{"compound": "gas-phase reaction GeH3F → GeH2F + H", "method": "a collision-limit estimate on r²SCAN-D4//PBE0-D3(BJ)", "remark": "not checked against measurements", "maximum possible log10 k∞ at 200 °C, k∞ in s⁻¹": -20.4, "maximum possible log10 k∞ at 300 °C, k∞ in s⁻¹": -13.8, "maximum possible log10 k∞ at 400 °C, k∞ in s⁻¹": -9.2}
{"compound": "gas-phase ion-pair dissociation e⁻ + SeBr₃ → SeBr₂⁺ + Br⁻ + e⁻", "method": "B2GP-PLYP-D3(BJ)//ωB97X-D3(BJ)", "remark": "not checked against measurements", "minimum energy thermochemically required for the reaction at 0 K [eV]": 6.37}
{"compound": "CaCuIn2", "space_group": "Cmcm", "system": "r2SCAN structure, axes a < c < b", "method": "r²SCAN + spin-orbit coupling", "G/A (ballistic) across (111) [×10¹⁵ S/m²]": 0.407}
{"compound": "Rh in place of one Al atom 2.3 Å below the Al-terminated θ-CuAl2(001) surface", "method": "BEEF-vdW on rescaled rev-vdW-DF2 geometries", "remark": "the same calculation in rev-vdW-DF2 missed its lab check on pure metals", "E_sub (Rh replacing Al, solid Rh and Al as references) [eV]": -0.93, "solute segregation energy (zero at the corresponding site 4.7 Å deep, negative where this site is more stable) [eV]": 0.01}
{"compound": "cyclo[CH(SiI)CHCHCHCH]* on Si-terminated IrSi(011) (lattice axes b < a < c)", "method": "rev-vdW-DF2", "Bader charge on the adsorbate (net) [e]": 0.00, "work function change upon adsorption at one adsorbate per 1.57 nm² [eV]": -0.58, "wavenumber of the stiffest harmonic adsorbate mode [cm⁻¹]": 3093}
{"compound": "coincidence interface of Ir(111) with Ta-terminated WC-type TaN(0001)", "system": "commensurate 16:13 interface supercell, rotated 13.9°, TaN strained 2.7%/2.7%", "method": "GGA-PBEsol", "remark": "the same calculation in r2SCAN missed its lab check; an idealized interface; its electronic or magnetic state is unsure", "work of adhesion of the interface [J/m2]": 6.23}
{"compound": "the gas-phase ligand exchange MoO2I2 + Al(CH3)2Cl → MoO2ClI + Al(CH3)2I", "method": "collision-limit rate theory on PBE0-D3(BJ)//ωB97X-D3(BJ)", "remark": "not checked against measurements; no saddle was found, and the real rate may be far lower", "log10 of an upper bound on the high-pressure-limit rate coefficient in cm³ molecule⁻¹ s⁻¹ at 100 °C": -11.1, "log10 of an upper bound on the high-pressure-limit rate coefficient in cm³ molecule⁻¹ s⁻¹ at 200 °C": -10.7, "log10 of an upper bound on the high-pressure-limit rate coefficient in cm³ molecule⁻¹ s⁻¹ at 300 °C": -10.4, "log10 of an upper bound on the high-pressure-limit rate coefficient in cm³ molecule⁻¹ s⁻¹ at 400 °C": -10.2}
{"compound": "ZrAl3-type Pd3In", "space_group": "I4/mmm", "system": "r2SCAN structure", "method": "PBEsol + Boltzmann transport with a constant relaxation time", "remark": "the same calculation in r2SCAN missed its lab check on Hall coefficients for a constant mean free path", "ordinary Hall coefficient R0 at 295 K in a weak field parallel to a (negative for electron-like carriers) [×10⁻¹⁰ m³/C]": 11.8, "normal Hall coefficient at 295 K in a weak magnetic field parallel to c (negative for n-type conduction) [×10⁻¹⁰ m³/C]": -0.055, "directional mean of the ordinary Hall coefficient for ωcτ ≪ 1 at 295 K (RH < 0 for electrons) [×10⁻¹⁰ m³/C]": 7.84}